First-principles data

With r2SCAN+rVV10, we obtain for La6AuS5 (#12) a nearest-neighbour bond length d(La–S) of 2.89 angstrom and a nearest-neighbour bond length d(La–Au) of 3.03 angstrom.
With r2SCAN meta-GGA, we obtain for Ti3CBi (#63) a nearest-neighbour bond length d(Ti–C) of 2.13 angstrom and a nearest-neighbour bond length d(Ti–Bi) of 2.93 angstrom.
Calculations on Sn2AsP (R-3m) with r2SCAN meta-GGA yield a nearest-neighbour bond length d(Sn–P) of 2.80 angstrom and a nearest-neighbour bond length d(Sn–As) of 2.86 angstrom.
Calculations on C14H10CoN8O2 (#12) with r2SCAN+rVV10 yield a nearest-neighbour bond length d(C–H) of 1.08 angstrom, a nearest-neighbour bond length d(C–N) of 1.17 angstrom, a nearest-neighbour bond length d(O–N) of 1.31 angstrom and a nearest-neighbour bond length d(Co–N) of 2.07 angstrom.
Calculations on K3Mo2O6F3 (P63/mmc) with r2SCAN meta-GGA yield a nearest-neighbour bond length d(Mo–O) of 1.73 angstrom, a nearest-neighbour bond length d(Mo–F) of 2.18 angstrom and a nearest-neighbour bond length d(K–O) of 2.78 angstrom.
Calculations on CrFeAl (#107) with r2SCAN meta-GGA yield a nearest-neighbour bond length d(Cr–Fe) of 2.49 angstrom and a nearest-neighbour bond length d(Fe–Al) of 2.50 angstrom.
Calculations on ordered LaIr2Sn0.5Ge1.5 (#115) with r2SCAN meta-GGA yield a nearest-neighbour bond length d(Ir–Ge) of 2.45 angstrom, a nearest-neighbour bond length d(Ir–Sn) of 2.61 angstrom and a nearest-neighbour bond length d(La–Ir) of 3.26 angstrom.
With r2SCAN+rVV10, we obtain for SnSeCl (#2) a nearest-neighbour bond length d(Sn–Cl) of 2.39 angstrom and a nearest-neighbour bond length d(Sn–Se) of 2.47 angstrom.
Calculations on NaSc3Cl8 (#166) with r2SCAN+rVV10 yield a nearest-neighbour bond length d(Sc–Cl) of 2.54 angstrom and a nearest-neighbour bond length d(Na–Cl) of 2.66 angstrom.
With r2SCAN+rVV10, we obtain for Sr2As (Fm-3m) a nearest-neighbour bond length d(Sr–As) of 3.20 angstrom.
With r2SCAN+rVV10, we obtain for NaAgZn2Br6 (C2/c) a nearest-neighbour bond length d(Zn–Br) of 2.37 angstrom, a nearest-neighbour bond length d(Ag–Br) of 2.79 angstrom and a nearest-neighbour bond length d(Na–Br) of 2.87 angstrom.
Calculations on MoMn2PtN (#123) with r2SCAN meta-GGA yield a nearest-neighbour bond length d(Mn–N) of 1.99 angstrom, a nearest-neighbour bond length d(Mo–N) of 2.04 angstrom and a nearest-neighbour bond length d(Mo–Pt) of 2.81 angstrom.
Calculations on Cs2ZnI2Br2 (#40) with r2SCAN+rVV10 yield a nearest-neighbour bond length d(Zn–Br) of 2.41 angstrom, a nearest-neighbour bond length d(Zn–I) of 2.61 angstrom and a nearest-neighbour bond length d(Cs–Br) of 3.47 angstrom.
With r2SCAN meta-GGA, we obtain for Fe2Rh2Pt5 (Fmmm) a nearest-neighbour bond length d(Fe–Rh) of 2.65 angstrom, a nearest-neighbour bond length d(Fe–Pt) of 2.66 angstrom and a dNN(Pt–Pt) of 2.68 angstrom.
Calculations on Mg7Ga2Al2 (#2) with r2SCAN meta-GGA yield a dNN(Ga–Ga) of 2.56 angstrom, a dNN(Al–Al) of 2.66 angstrom and a nearest-neighbour bond length d(Mg–Ga) of 2.76 angstrom.
Calculations on C6H4F2 (P21/c) with r2SCAN+rVV10 yield a nearest-neighbour bond length d(C–H) of 1.08 angstrom and a nearest-neighbour bond length d(C–F) of 1.35 angstrom.